First-principles data

DFT-PBEsol predicts that the band of the rock of CH3 bonded to Si (the 3rd highest in wavenumber of 3 such; one mode per cell) at the reacting site after the step O-H* + SiMe3(NMe2) → O-SiMe3* + HNMe2 on α-quartz SiO2(0001) covered with geminal silanols at a density of 9.7 nm⁻² (supercell cross-section 1.4 nm²) (remark: not checked against measurements; the product may have lower forms; rough, from few k-points) has an IR intensity per cell summed over both in-plane directions of 110 km/mol.